Computed values

r2SCAN+rVV10 predicts that a Co atom (in C11H10Co2O5; bonded to 5 C and Co, and to Ti of the surface) of the adsorbed product of the step CCTBA → CO* + C11H10Co2O5* (CCTBA dissociates at its Co-C bond) on clean (100)-oriented TiN surface (coverage 0.86 per nm²) (remark: the product may have lower forms) has a shortest bond length Co-C of 1.70 Å, a longest bond length Co-C of 2.19 Å, a bond length Co-Co of 2.45 Å, a bond length Co-Ti (to the surface) of 3.01 Å and a height above the adsorbate-free surface's top heavy atom of 3.0 Å.